## chalcopyrite ZnGeSb2, ε_biax = -3% in the (001) plane
r²SCAN results
remark: without LO-TO splitting
top optical phonon: 234 cm⁻¹

## TaNiCo4 [F-43m]
MACE-MPA-0 (machine-learned potential) results
remark: without LO-TO splitting
top optical phonon: 356 cm⁻¹

## caesium zirconium chloride (Cs2ZrCl6) [P-3m1], uniaxially strained by +1.5% along [1-100], zero transverse strain
GGA-PBEsol results
remark: without LO-TO splitting
top optical phonon: 316 cm⁻¹

## Ag2RhO2F [P-3m1]
optB88-vdW results
remark: without LO-TO splitting
top optical phonon: 455 cm⁻¹

## Mg-Cd-In-Bi compound MgCdInBi [Pmmm], under uniaxial strain of -2.4% in the [001] direction
r²SCAN results
remark: without LO-TO splitting
top optical phonon: 168 cm⁻¹

## Y3Sc2GaN6 (yttrium scandium gallium nitride) [P3m1]
r²SCAN results
remark: without LO-TO splitting
top optical phonon: 623 cm⁻¹

## Rb2CsIrCl6 [I4/m]
r²SCAN results
remark: without LO-TO splitting
top optical phonon: 328 cm⁻¹

## V7W [I4/mmm]
PET-OMat-S (machine-learned potential) results
remark: without LO-TO splitting
top optical phonon: 270 cm⁻¹

## Ba2Mg2As2O [I4/mmm]
MACE-MPA-0 (machine-learned potential) results
remark: without LO-TO splitting
top optical phonon: 290 cm⁻¹

## AuInTe2 (gold indium telluride) [P1], ε_biax = +1.6% in the (001) plane
GGA-PBEsol results
remark: without LO-TO splitting
top optical phonon: 181 cm⁻¹

## Zr-Cd-Ga compound ZrCdGa2 [P4/mmm]
HSE06 results
remark: without LO-TO splitting
top optical phonon: 214 cm⁻¹

## Nb-Ag-Au compound NbAg2Au [I4/mmm]
r²SCAN results
remark: without LO-TO splitting
top optical phonon: 199 cm⁻¹